MgSi₂ [R3̄m, no. 166]
functional: DFT-PBE
average DOS within approximately ±0.2 eV of the Fermi level: 0.268 states/eV per atom
average Fermi velocity: 7.838 10⁵ m/s

Cd3PBi [Cmme], at 1 GPa
functional: PW91
remark: doubtful
average DOS within approximately ±0.2 eV of the Fermi level: 0.324 states/eV per atom

LiPt3 [Pm-3m]
functional: DFT-PBE
average DOS within approximately ±0.2 eV of the Fermi level: 0.573 states/eV per atom
average Fermi velocity: 5.223 10⁵ m/s

ordered Ta₀.₅Nb₀.₅O₂ [Cmmm, no. 65], external pressure of 10 GPa
functional: DFT-PBE
average DOS within approximately ±0.2 eV of the Fermi level: 0.456 states/eV per atom

SrPtSb [P6̄m2, no. 187]
functional: DFT-r2SCAN
average DOS within approximately ±0.2 eV of the Fermi level: 0.467 states/eV per atom
average Fermi velocity: 6.492 10⁵ m/s

rutile MoO2 [P42/mnm]
functional: LAK
average DOS within approximately ±0.2 eV of the Fermi level: 0.203 states/eV per atom
spin polarisation in the vicinity of the Fermi level: 100 %
largest single-site spin moment (m_max): 1.924 μ_B

PtAg3 [Cmmm]
functional: DFT (LDA)
average DOS within approximately ±0.2 eV of the Fermi level: 0.316 states/eV per atom
average Fermi velocity: 8.059 10⁵ m/s

L12 TiRh₃, lattice parameters set to TiPd₃ values
functional: DFT (LDA)
average DOS within approximately ±0.2 eV of the Fermi level: 0.916 states/eV per atom
average Fermi velocity: 4.054 10⁵ m/s

MgAl₃ [Cmmm, no. 65]
functional: revTPSS
remark: doubtful: the k-mesh, or the interpolation on it, may be too coarse
average DOS within approximately ±0.2 eV of the Fermi level: 0.345 states/eV per atom
average Fermi velocity: 10.22 10⁵ m/s

ScNbTe₄ [P6̄m2, no. 187]
functional: DFT (LDA)
average DOS within approximately ±0.2 eV of the Fermi level: 0.990 states/eV per atom

MoTaSe₄, free-standing 2D crystal
functional: PW91
average DOS within approximately ±0.2 eV of the Fermi level: 0.580 states/eV per atom

AuCd₃ [Pm3̄m, no. 221]
functional: DFT-PBEsol
average DOS within approximately ±0.2 eV of the Fermi level: 0.288 states/eV per atom
average Fermi velocity: 13.27 10⁵ m/s
polycrystalline shear modulus in the Voigt-Reuss-Hill approximation: 12.93 GPa
Hill Young's modulus E_H: 36.99 GPa
single-crystal elastic constant C11: 111.3 GPa
single-crystal elastic constant C12: 77.97 GPa

InAlO₃ [Pm3̄m, no. 221]
functional: DFT-PBEsol
average DOS within approximately ±0.2 eV of the Fermi level: 0.232 states/eV per atom
polycrystalline shear modulus in the Voigt-Reuss-Hill approximation: 89.40 GPa
Hill Young's modulus E_H: 232.7 GPa
single-crystal elastic constant C11: 297.3 GPa
single-crystal elastic constant C12: 144.7 GPa
single-crystal elastic constant C44: 99.35 GPa

InSbTe₃ [Immm, no. 71]
functional: SCAN
remark: doubtful
average DOS within approximately ±0.2 eV of the Fermi level: 0.371 states/eV per atom

δ′-Ti₂N [I4₁/amd, no. 141], (100) in-plane biaxial strain of +2%
functional: DFT-PBEsol
average DOS within approximately ±0.2 eV of the Fermi level: 0.412 states/eV per atom
ΔE vs. the undeformed cell: 11.49 meV atom⁻¹
mean biaxial stress (tension positive): 7.381 GPa

Ga₃Ge₂ [R3̄m, no. 166], lattice parameters set to Sn₃Ge₂ values
functional: rev-vdW-DF2
remark: doubtful: a control may not isolate what it is meant to, or may not be quite as described
average DOS within approximately ±0.2 eV of the Fermi level: 0.378 states/eV per atom

RuTaTe₄ [P2/m, no. 10]
functional: DFT (LDA)
average DOS within approximately ±0.2 eV of the Fermi level: 0.469 states/eV per atom

YAl₃ [Pm3̄m, no. 221], lattice parameters set to YPt₃ values
functional: r2SCAN+rVV10
average DOS within approximately ±0.2 eV of the Fermi level: 0.239 states/eV per atom
average Fermi velocity: 9.838 10⁵ m/s

TaW₂Mo₂ [I4/mmm, no. 139]
functional: PBE+SOC
average DOS within approximately ±0.2 eV of the Fermi level: 0.371 states/eV per atom

Ga₂Te₃ [R3̄m, no. 166]
functional: DFT (LDA)
average DOS within approximately ±0.2 eV of the Fermi level: 0.357 states/eV per atom

VTiSiN [R3m], at 1.5 GPa
functional: DFT-PBE
average DOS within approximately ±0.2 eV of the Fermi level: 0.947 states/eV per atom
average Fermi velocity: 3.050 10⁵ m/s

Zn₄VN₄ [P4̄3m, no. 215], external pressure of 10 GPa
functional: DFT-PBEsol
average DOS within approximately ±0.2 eV of the Fermi level: 0.342 states/eV per atom
spin polarisation in the vicinity of the Fermi level: 74.97 %
largest single-site spin moment (m_max): 0.858 μ_B

Ti₄VCN₄ [Immm, no. 71], (001) in-plane biaxial strain of -0.8%
functional: DFT-r2SCAN
average DOS within approximately ±0.2 eV of the Fermi level: 0.443 states/eV per atom
ΔE vs. the undeformed cell: 2.548 meV atom⁻¹
mean biaxial stress (tension positive): -5.201 GPa

Cu2Al3 [P-3m1], +1.6% biaxial strain in the (0001) plane
functional: DFT-PBEsol
average DOS within approximately ±0.2 eV of the Fermi level: 0.276 states/eV per atom
ΔE vs. the undeformed cell: 5.775 meV atom⁻¹
mean biaxial stress (tension positive): 3.755 GPa

ordered Hf₀.₅Ti₀.₅Te₂ [P3̄m1, no. 164]
functional: r2SCAN+rVV10
average DOS within approximately ±0.2 eV of the Fermi level: 0.331 states/eV per atom

IrSeTe [Pmn21]
functional: RPBE
average DOS within approximately ±0.2 eV of the Fermi level: 0.829 states/eV per atom

GaVCGe [R3m, no. 160]
functional: DFT-PBE
average DOS within approximately ±0.2 eV of the Fermi level: 0.621 states/eV per atom
average Fermi velocity: 4.056 10⁵ m/s

SrCaHg₄Bi₄ [P2/m, no. 10]
functional: DFT-r2SCAN
remark: doubtful
average DOS within approximately ±0.2 eV of the Fermi level: 0.333 states/eV per atom

Sr₂Zr₂SSe₅ [Amm2, no. 38]
functional: DFT-PBE
remark: doubtful
average DOS within approximately ±0.2 eV of the Fermi level: 0.140 states/eV per atom

NiCu [Cmmm, no. 65]
functional: DFT-PBE
remark: doubtful
average DOS within approximately ±0.2 eV of the Fermi level: 0.923 states/eV per atom

MoIr [R-3m]
functional: PBE+SOC
average DOS within approximately ±0.2 eV of the Fermi level: 0.814 states/eV per atom
average Fermi velocity: 5.981 10⁵ m/s

CrNbS₄ [Cmmm, no. 65], +2% strain applied along the [001] axis
functional: DFT-PBE
average DOS within approximately ±0.2 eV of the Fermi level: 0.424 states/eV per atom
spin polarisation in the vicinity of the Fermi level: 48.40 %
largest single-site spin moment (m_max): 2.701 μ_B